Formula, Space group, System, Functional, Remark, Result, experiment
ScInAl2O6, No. 146, "neutral In vacancy defect, 40-atom simulation cell", PBEsol, -, calculated widest gap near the Fermi level 3.361 eV; calculated gap between filled and empty levels 0.000 eV, -
BaSb2O6, No. 162, -, r²SCAN, -, calculated widest gap near the Fermi level 3.787 eV; calculated gap between filled and empty levels 3.787 eV, -
InF3, No. 167, "Sn-for-In substitution, 25% Sn doping", PBEsol, -, calculated widest gap near the Fermi level 3.247 eV; calculated gap between filled and empty levels 0.000 eV, undoped InF3 (R-3c): band gap = 8.2 eV
2H-WS2, No. 194, "Ta-for-W substitution, 1 in every 8 substituted", r2SCAN+D3(BJ), -, calculated widest gap near the Fermi level 0.678 eV; calculated gap between filled and empty levels 0.000 eV, "undoped WS2 (2H, P63/mmc): band gap = 1.35 eV (bulk)"
Sc2O3, No. 167, "Pb-for-Sc substitution, 25% Pb doping", r²SCAN, -, calculated widest gap near the Fermi level 2.855 eV; calculated gap between filled and empty levels 0.060 eV, "undoped Sc2O3 (cubic, Ia-3): band gap = 6.0 eV"
GaAl2PAs2, No. 8, -, PBEsol0, -, calculated widest gap near the Fermi level 2.675 eV; calculated gap between filled and empty levels 2.675 eV, -
TiPtSi, No. 216, -, HSE06, -, calculated widest gap near the Fermi level 1.681 eV; calculated gap between filled and empty levels 1.681 eV, -
InGa3Se3S, P3m1, "neutral S vacancy, 32-atom cell", PBE0, doubtful, calculated widest gap near the Fermi level 1.164 eV, -
tetragonal WO3, P4/ncc, "N substituting for O (next to 1 W), 4.17% N", PBE0, "doubtful: the cells may differ in a second way, such as a distortion that only some of them made, so their differences needn't come from the stated change", calculated widest gap near the Fermi level 1.071 eV, WO3 (P21/c): band gap = 2.7 eV (n-type)
GeAsSe, -, "neutral Ge-on-As antisite in a sheet, 24-atom simulation cell", HSE06@PBE, -, calculated widest gap near the Fermi level 1.113 eV; calculated gap between filled and empty levels 0.960 eV; net spin moment of the cell 1 μB; largest spin moment on one atom 0.139 μB, -
Cd3SeTe2, No. 119, "Cl-for-Se substitution, 20% Cl doping", LDA, -, calculated widest gap near the Fermi level 0.437 eV; calculated gap between filled and empty levels 0.000 eV, -
SnSi4Ge5, No. 8, -, LDA, -, calculated widest gap near the Fermi level 0.225 eV; calculated gap between filled and empty levels 0.225 eV, -